Compound	Symmetry	System	Theory	Remark	Defect formation energy ΔH_D,q (q = +4, E_F = E_V) [eV]	Defect formation energy ΔH_D,q (q = +3, E_F = E_V) [eV]	Defect formation energy ΔH_D,q (q = +2, E_F = E_V) [eV]
monoclinic Rb2Ag4S3	C2/m, monoclinic	vanadium-on-silver substitution, 4i site, fractional coordinates 0.48, 0, 0.87, growth regime where this defect forms most readily	r2SCAN with HSE06 band edges	further charges may be stable	1.63	1.11	1.12